First-principles data

Ti2Ru3Sb2 (space group R3m), (11-20) surface, 8.7 Å film | SevenNet-0 (machine-learned potential) | surface energy σ 1.00 J/m²
SrNiAl2 (space group R3m), Ag incorporated on the Ni sublattice, 12.5% Ag doping | MS-PBEl | DOS within ~0.4 eV of EF 0.563 states/eV per atom
CaIrGa4 (space group Pmma), (001) surface plane, 13.8 Å thin film | optB88-vdW (remark: doubtful: it includes the strain energy of another functional's geometry) | surface energy σ 1.04 J/m²
MnSb2S4 (space group P-1), Cl incorporated on the S sublattice (site 2 of 4), 1/16 substitution | LDA (remark: not the ground state; doubtful: it includes the strain energy of another functional's geometry) | substitution energy E_sub 0.07 eV
FeCoNi3 (space group R3m), (11-20) surface plane, 4.9 Å thin film | PBEsol | DOS within ~0.2 eV of EF 1.276 states/eV per atom | spin polarization ratio near the Fermi energy -71.80 % | highest spin moment of any atom 2.968 Bohr magnetons
Ba2AuSb (space group Fm-3m), neutral Sb vacancy, 32-atom cell | PBEsol+D3(BJ) (remark: doubtful) | M_tot per cell 0.248 Bohr magnetons | highest spin moment of any atom 0.004 Bohr magnetons
CsAuC2 (space group P4/mmm), (110) surface, 10.0 Å film | r2SCAN+rVV10+SOC | electron affinity (EA) 2.79 eV
Sr2N2Cl (space group C2/c), (010) surface plane, 6.1 Å thin film | r2SCAN+SOC | calculated VBM–CBM gap 0.00 eV